Calculated properties

Q: What does PBEsol give for amorphous-phase W72N18O10 (generated by melt quenching) (remark: a learned potential made the glass)?
A: The density of states at the Fermi level is 0.54 states/(eV atom).

Q: What does optB88-vdW on rev-vdW-DF2 geometries give for an ordered monolayer of the thiol C4H10S (R-SH → RS* + H*, R = butyl, H* on a surface anion) on clean monoclinic ZrO2(001) (3.73 molecules/nm², 1 per cell) (remark: this kind of calculation missed its lab check; such changes were mostly too negative; the surface may rebuild to a lower form)?
A: The work function shift ΔΦ on coating (vacuum-level step, excluding band bending) is -0.44 eV.

Q: What does PBEsol on r2SCAN geometries give for one impact of a neutral 50 eV Ar atom on hydroxylated monoclinic HfO2(-111), with 2.3 terminal OH, 2.3 bridging OH and 2.3 H2O per nm² (normal incidence aimed 1.16 Å from H and 1.18 Å from O, these being 0.2 Å above and 0.3 Å below the top respectively, slab at 0 K) (remark: not checked against measurements; a longer run might end differently; one trajectory, not a mean)?
A: The total-energy difference, final state (relaxed slab, departed species at rest) minus initial state (undisturbed slab, free projectile) is 1.00 eV.

Q: What does r2SCAN molecular dynamics give for the recoil ejection of F from the surface of F/Ge(100) at a coverage of 9.4 nm⁻² (substrate initially bare with p(2×2) buckled dimers) (F knocked outward at 0° to the surface normal, no atom higher, 1 F-Ge bond to the substrate, 1.28 nm² supercell at 0 K) (remark: this method missed its lab check on differences between elements' cohesive energies; from the kinematics of one elastic head-on hit from behind, so not a sputtering threshold)?
A: The E_min for He ions to deliver the threshold recoil is 9.26 eV, the E_min for Ne ions to deliver the threshold recoil is 5.33 eV, the E_min for Ar ions to deliver the threshold recoil is 6.09 eV, the E_min for Kr ions to deliver the threshold recoil is 8.83 eV, the E_min for Xe ions to deliver the threshold recoil is 12.1 eV and the electron energy Ee required to produce the threshold recoil in a head-on elastic collision is 44.2 keV.

Q: What does r2SCAN ΔSCF give for Zn on Cu's site next to a vacancy of O in Cu2O in Pn-3m (charge +1, atom: Cu with 1 O at 1.93 Å, 2 Cu at 2.42 to 2.43 Å and 1 Zn at 2.48 Å, 1.5 Å from the defect) (remark: such values missed their lab check, which had only other elements)?
A: The ΔBE(Cu 2p) vs. defect-free bulk is 0.76 eV, the initial-state term of ΔEB(Cu 2p) (defective minus perfect crystal) is 0.81 eV and the screening contribution to the Cu 2p binding-energy shift with respect to the pristine crystal is -0.05 eV.

Task: estimate the r2SCAN on HSE06 geometries result for Si on B's site next to a vacancy of B in h-BN in P63/mmc (at the measured lattice, charge -3, spin 1/2, about C1 symmetry, nucleus: N with 2 B at 1.38 to 1.39 Å, 2.56 Å from the atom with the most spin) (remark: in a test radical the isotropic part was over 25% off the all-electron value).
Answer: ¹⁴N isotropic hyperfine coupling constant 8.59 MHz and dipolar hyperfine coupling T of ¹⁴N (A∥ = A_iso + 2T) 1.00 MHz

Q: What does rev-vdW-DF2 give for CHCHCHCHCH(ads) → CHCHCH(ads) + C2H2(ads) on mixed-terminated (Co/Si) CoSi2(110)?
A: The breaking C–C bond length in the transition state is 1.91 Å, the TS imaginary mode frequency with a frozen slab (absolute value) is 289 cm⁻¹, the net Bader charge of the adsorbate at the transition state is -2.54 e and the zero-point vibrational energy correction to the forward reaction barrier is -0.09 eV.

Q: What does rev-vdW-DF2 on r2SCAN+rVV10 geometries give for the reaction Ti-O + NH3 → Ti-NH2 + H-O of one molecule with one Ti-O bond in SrTiO3 in the amorphous state (minimum from a search over such bonds) (remark: the same calculation in r2SCAN+rVV10 missed its lab check on reaction energies; a learned potential made the glass; the search is unsure in glasses with a metal; the attacked bond doesn't fully break)?
A: The energy change on reaction, starting from the free gas and the gas-free glass (negative when favoured) is 0.16 eV.

Task: estimate the r2SCAN ΔSCF on r2SCAN+rVV10 geometries result for a surface Mo atom (bonded to 10 Mo, and to 2 C of the adsorbate; 0.1 Å above the adsorbate-free surface's top heavy atom) beside intact adsorbed dicobalt hexacarbonyl tert-butylacetylene on bare Mo(110) surface (adsorbate coverage of 0.65 per nm²) (remark: its lab check passed, but had no case like this; partly dissociated, with a bond stretched by over 18%).
Answer: BE(Mo 3d5/2) relative to the Fermi edge with single-line experimental calibration 227.72 eV, Mo 3d5/2 BE shift from the substrate signal -0.18 eV, Mo 3d5/2 CLS in the initial-state approximation, relative to the substrate peak -0.15 eV and screening component of the substrate-referenced molybdenum 3d5/2 binding-energy shift -0.03 eV

Task: estimate the HISS + one-dimensional multiphonon theory with HSE06 coupling result for an Au dopant on a Mg site in MgO (magnesium oxide) (net spin moment: 1 μB for charge 0, 0 μB for charge -1) (remark: depends on where the coupling is taken; such values missed their lab check badly, and real capture can be far faster).
Answer: electron capture cross section by direct multiphonon emission at 300 K for the defect in charge state 0 5.1e-22 cm²

Q: What does r2SCAN+rVV10 give for HCl-dosed m-WO3(001), initially clean, at an uptake of 1.8 HCl nm⁻² (A = 1.08 nm² per surface cell) (remark: from a provisional projection)?
A: The baseline mean ICOHP per surviving W–O back bond, prior to modification, surface W that goes on to bond 1 added Cl is -6.62 eV and the mean ICOHP of remaining tungsten–oxygen back bonds after the modification at surface W attached to 1 added Cl is -6.86 eV.

Q: What does RPBE on r2SCAN geometries give for Cu solute in Ni2Si (dinickel silicide) in Pnma (rich limits from the elemental reference phases or the onset of spontaneous vacancy formation, neglecting secondary compound phases) (remark: the same calculation in r2SCAN missed its lab check)?
A: The Ni-rich equilibrium activation enthalpy of diffusion via V_Ni, with its most stable site as the zero of energy is 3.17 eV and the activation energy for Ni-vacancy-mediated diffusion at equilibrium under Si-rich conditions, referenced to the most stable site is 1.34 eV.

Q: What does B3LYP-D4/C-PCM with no outer waters give for the [Co(HSO4)(H2O)5]2+ cation in aqueous media (octahedral, singlet, ligand bound by 1 sulfuryl O, protonated at sulfuryl O; ligand, in any protonation state: sulfate)?
A: The Co–sulfuryl O bond length is 1.902 Å, the length of the shortest Co–OH₂ bond is 1.910 Å and the Co–H2O bond length (max) is 1.927 Å.

Q: What does dielectric-dependent range-separated hybrid r2SCAN give for freestanding 1T-SnS2 monolayer with one Hf adatom (remark: a charge is only barely stable; such values missed their lab check)?
A: The E(-/2-) - E_VBM is 2.91 eV, the E_CBM - E(-/2-) is 0.67 eV and the (-1/-2) charge transition level relative to the vacuum level is -5.11 eV.

Q: What does ωB97M-V//r2SCAN+rVV10 give for SiHCl3 adsorbate on Si(111) with a complete Si–Cl termination layer (adsorbed without dissociation, 0.87/nm²) (remark: not checked against measurements)?
A: The adsorption energy (negative if bound) is -0.33 eV.

Q: What does ωB97M-V//ωB97X-D3(BJ) give for the ligand-exchange pathway from AlH2F + SiH4 to AlH3 + SiH3F in the gas phase?
A: The Eckart transmission coefficient for the highest-energy transition state at 100 °C is 1, the Eckart transmission coefficient for the highest-energy transition state at 200 °C is 1, the Eckart transmission coefficient for the highest-energy transition state at 300 °C is 1 and the Eckart transmission coefficient for the highest-energy transition state at 400 °C is 1.

Q: What does rev-vdW-DF2 give for surface decomposition of NH2* to NH* + H* on the Si termination of Mo5Si3(110) (remark: this method missed its lab check)?
A: The forward activation barrier from the adsorbed reactant is 1.33 eV.

Task: estimate the r2SCAN + T-matrix and Boltzmann transport result for a Pb dopant on an In site in InAs (indium arsenide) (defect charge +1, concentration 1e20 cm⁻³, carrier-phonon scattering not included) (remark: this method missed its lab check on dopants that give free carriers; the host's gap nearly or wholly closes in this functional).
Answer: mean rate of pure mass-difference scattering of phonons by defects at 0.5 THz 0.047 ns⁻¹, mean rate of pure mass-difference scattering of phonons by defects at 1 THz 2.4 ns⁻¹, mean rate of pure mass-difference scattering of phonons by defects at 1.5 THz 25 ns⁻¹ and mean rate of pure mass-difference scattering of phonons by defects at 2 THz 11 ns⁻¹

Task: estimate the ωB97M-V/SMD//B3LYP-D4 with 12 explicit outer waters and a learned potential's vibrations result for the aqueous conversion of [Pb(C2H3O2)2(H2O)] (square pyramidal, singlet, ligand bound by 4 carboxyl O) to [Pb(C2H3O2)2(H2O)2] (pentagonal pyramidal, singlet, ligand bound by 4 carboxyl O) (balanced by liquid water; ligand, in any protonation state: acetate) (remark: not checked against measurements; unsure by about 10 kJ/mol).
Answer: standard Gibbs energy change (ΔG°, 25 °C) 9.0 kJ/mol

Q: What does HSE06 give for the Al-Sn pair (Al_Si–Sn_Si) in α-quartz silica (charge +1, spin 1, about C1 symmetry, nucleus: O with 1 Si at 1.60 Å and 1 Al at 1.67 Å, 2.74 Å from the atom with the most spin) (remark: HSE06, which gave the structure, may spread the hole too far)?
A: The smallest-magnitude principal value of the ¹⁷O hyperfine tensor is 0.00 MHz, the ¹⁷O HFC principal value Aii (second largest in magnitude) is 5.54 MHz, the ¹⁷O A-tensor eigenvalue of largest magnitude is -14.0 MHz and the core contribution to the ¹⁷O Fermi contact term is 6.96 MHz.

Task: estimate the PBEsol on HSE06 geometries result for an Al dopant on an Y site in C-type yttrium oxide (charge +2, spin 1, on the Y site with 6 O at a mean 2.28 Å, about C2 symmetry, nucleus: O with 4 Y at 2.22 to 2.38 Å, 2.74 Å from the atom with the most spin, mean of 2 alike).
Answer: isotropic ¹⁷O HFCC -5.37 MHz, ¹⁷O dipolar hyperfine coupling T (A∥ = a_iso + 2T) -9.62 MHz and Voronoi atomic spin population ρ 0.126 electrons

Q: What does HSE06 ΔSCF on r2SCAN+rVV10 geometries give for a surface Ti atom (bonded to 5 O, and to Cl of the adsorbate; 1.6 Å below the adsorbate-free surface's top heavy atom) beside intact adsorbed SiH2Cl2 on TiO2(001) (anatase, hydroxylated, terminal OH at 4.7 nm⁻²) (adsorbate coverage of 0.78 per nm²) (remark: its lab check passed, but had no case like this; the real surface's full reconstruction is left out; partly dissociated, with a bond stretched by over 18%; less sure for a transition metal in a compound)?
A: The Ti 2p3/2 BE shift from the substrate signal is -0.13 eV.

Task: estimate the RPBE result for V_O near the SiO2/GaN interface on the polar faces of GaN (6.1 Å into the amorphous SiO2 from interface 1, the Ga face, (0001), of GaN against SiO2, total charge 0, reaction: Si-Si + a free H atom → Si• + H-Si, or a bridge of H) (remark: one path at one site in one model; the start was held apart, and is no minimum; not checked against measurements).
Answer: ΔE_rxn -1.63 eV

Q: What does PBEsol give for cleavage through a sheet of Sb on Fe sites in the (100) plane of Fe in Im-3m (3.22 Sb per nm² or 1 per 4 primitive cells of the plane, neutral cell, cut between atomic planes 1.39 Å apart) (remark: this method missed its lab check)?
A: The change in relaxed ideal work of fracture per Sb atom (energy at the new surface minus that in the bulk, negative if embrittling) is -2.80 eV and the relative shift of the relaxed separation work from the pure-crystal value is -23.3 %.